First-principles data

1. orthorhombic Ca<sub>4</sub>Bi<sub>6</sub>O<sub>13</sub> (Amm2), neutral lithium interstitial (Li<sub>i</sub>), pure-element reservoirs, 46-atom supercell: BEEF-vdW (remark: doubtful: it includes the strain energy of another functional's geometry) formation energy -0.33 eV
2. Mo3ReS5Se3 (Cm), neutral S vacancy (site 5 of 5), 24-atom cell, from the pure elements: MACE-MPA-0 (machine-learned potential) (remark: doubtful: it includes the strain energy of another functional's geometry) formation energy 2.62 eV
3. tetragonal Pt<sub>5</sub>GaAs (P4/mmm), neutral platinum-on-arsenic antisite defect (Pt<sub>As</sub>), pure-element reservoirs, 28-atom supercell: PET-OMAD-S (machine-learned potential) formation energy 1.76 eV
4. rhombohedral MgScS<sub>2</sub> (R-3m), neutral sulfur self-interstitial (S<sub>i</sub>), pure-element reservoirs, 28-atom supercell: GAM formation energy 1.90 eV
5. monoclinic WMo<sub>3</sub>Se<sub>2</sub>Te<sub>6</sub> (Cm), neutral selenium-on-tellurium antisite defect (Se<sub>Te</sub>) (site 4 of 6), pure-element reservoirs, 24-atom supercell: r²SCAN+rVV10 formation energy -0.63 eV
6. AsSeCl (C2/m), neutral As-on-Se antisite, 36-atom cell, from the pure elements: r²SCAN-L (remark: doubtful: it includes the strain energy of another functional's geometry) formation energy 1.04 eV
7. monoclinic Ca<sub>5</sub>MnSe<sub>6</sub> (C2/m), neutral manganese self-interstitial (Mn<sub>i</sub>), pure-element reservoirs, 36-atom supercell: SevenNet-0 (machine-learned potential) formation energy 1.69 eV
8. tetragonal Ba<sub>2</sub>AuCu<sub>3</sub>As<sub>4</sub> (P-4m2), neutral missing arsenic atom (v<sub>As</sub>) (site 2 of 3), pure-element reservoirs, 40-atom supercell: DFT-r2SCAN formation energy 0.83 eV
9. trigonal RbLiSiF<sub>6</sub> (P312), neutral oxygen interstitial (O<sub>i</sub>), pure-element reservoirs, 27-atom supercell: SevenNet-l3i5 (machine-learned potential) formation energy 2.43 eV
10. Sr3Au9Ag2 (C2/m), neutral B interstitial, 28-atom cell, from the pure elements: MS-B86bl (remark: doubtful: it includes the strain energy of another functional's geometry) formation energy 1.69 eV
11. orthorhombic Ru<sub>2</sub>CoPtAl<sub>4</sub> (Cmmm), neutral missing ruthenium atom (v<sub>Ru</sub>), pure-element reservoirs, 32-atom supercell: DFT-r2SCAN formation energy 2.13 eV
12. Mn3Ir4Ga (Pmmm), neutral He interstitial, 32-atom cell, from the pure elements: DFT-PBEsol (remark: doubtful) formation energy 4.92 eV
13. tetragonal ScFeSi (P4/nmm), neutral missing silicon atom (v<sub>Si</sub>), pure-element reservoirs, 24-atom supercell: DFT-PBEsol formation energy 4.03 eV
14. AuCu4Sn (F-43m), neutral Au vacancy, 24-atom cell, from the pure elements: DFT-PBEsol (remark: doubtful) formation energy 0.90 eV
15. monoclinic Ga<sub>2</sub>Al<sub>2</sub>AsSb<sub>3</sub> (Cm), neutral gallium self-interstitial (Ga<sub>i</sub>), pure-element reservoirs, 48-atom supercell: DFT-r2SCAN (remark: doubtful) formation energy 1.93 eV
16. Zn3Al2Sn3N8 (P-4), neutral Al vacancy (site 2 of 2), 32-atom cell, from the pure elements: DFT-PBEsol (remark: doubtful: the cell, or its vacuum, may be too small for this result) formation energy 7.89 eV
17. tetragonal NbMoCr<sub>2</sub>C<sub>2</sub> (P4mm), neutral missing chromium atom (v<sub>Cr</sub>) (site 2 of 2), pure-element reservoirs, 24-atom supercell: DFT-PBEsol formation energy 2.43 eV
18. orthorhombic RhCu<sub>5</sub> (Cmmm), neutral rhodium-on-copper antisite defect (Rh<sub>Cu</sub>) (site 3 of 3), copper-rich, 36 atoms/cell: DFT-r2SCAN formation energy 0.21 eV
19. cubic caesium hexachloroosmate (Cs<sub>2</sub>OsCl<sub>6</sub>) (Fm-3m), neutral missing osmium atom (v<sub>Os</sub>), pure-element reservoirs, 36-atom supercell: DFT-PBEsol formation energy 4.75 eV
20. tetragonal Ti<sub>8</sub>GaC<sub>4</sub> (I4/m), neutral carbon self-interstitial (C<sub>i</sub>), pure-element reservoirs, 26-atom supercell: SevenNet-0 (machine-learned potential) formation energy -0.59 eV
21. ZnIr₅Mg₂B₂ (P4/mbm), neutral Ir-on-Zn antisite (Ir(Zn)), 40-atom supercell, referenced to the pure elements: PET-OMat-S (machine-learned potential) formation energy 0.86 eV
22. tetragonal GeSi<sub>4</sub> (I4<sub>1</sub>/a), neutral missing silicon atom (v<sub>Si</sub>), silicon-rich, 40 atoms/cell: DFT-PBEsol formation energy 3.33 eV
23. tetragonal Pd<sub>3</sub>Al (I4/mcm), neutral carbon interstitial (C<sub>i</sub>), aluminum-rich, 32 atoms/cell: rev-vdW-DF2 (remark: doubtful: it includes the strain energy of another functional's geometry) formation energy 1.38 eV
24. monoclinic Sc<sub>3</sub>PdAg<sub>3</sub>O<sub>8</sub> (C2/m), neutral scandium-on-silver antisite defect (Sc<sub>Ag</sub>) (site 2 of 2), pure-element reservoirs, 30-atom supercell: DFT-PBEsol formation energy -5.40 eV
25. Sc2HfPd9 (P4/mmm), neutral Pd vacancy (site 1 of 4), 24-atom cell, from the pure elements: MS1 (remark: doubtful: it includes the strain energy of another functional's geometry) formation energy 2.25 eV
26. MgCoNi2N (P4/mmm), neutral N vacancy, 30-atom cell, from the pure elements: MACE-MPA-0 (machine-learned potential) formation energy 0.88 eV
27. Ga6Al2P3As5 (Pm), neutral Ga-on-Al antisite (site 1 of 2), 32-atom cell, from the pure elements: SCAN+rVV10 (remark: doubtful: it includes the strain energy of another functional's geometry) formation energy 0.46 eV
28. tetragonal SrAl<sub>12</sub> (I4/mmm), neutral missing aluminum atom (v<sub>Al</sub>) (site 3 of 3), aluminum-rich, 52 atoms/cell: DFT (LDA) (remark: doubtful: it includes the strain energy of another functional's geometry) formation energy 0.58 eV
29. trigonal CaMg<sub>5</sub>P<sub>4</sub> (P-3m1), neutral missing phosphorus atom (v<sub>P</sub>) (next to 3 Ca and 4 Mg), pure-element reservoirs, 40-atom supercell: r²SCAN+D4 (remark: doubtful: it includes the strain energy of another functional's geometry) formation energy 4.38 eV
30. Zr2VSi2 (P4/mbm), neutral V-on-Si antisite, 30-atom cell, from the pure elements: DFT-PBEsol formation energy 3.51 eV
31. La2Pd3InSn4 (P-4m2), neutral Sn vacancy (site 2 of 3), 30-atom cell, from the pure elements: r²SCAN+SOC (remark: doubtful: it includes the strain energy of another functional's geometry) formation energy 1.78 eV
32. rhombohedral MgHgS<sub>2</sub> (R-3m), neutral missing magnesium atom (v<sub>Mg</sub>), pure-element reservoirs, 28-atom supercell: MS1 (remark: doubtful: it includes the strain energy of another functional's geometry) formation energy 6.24 eV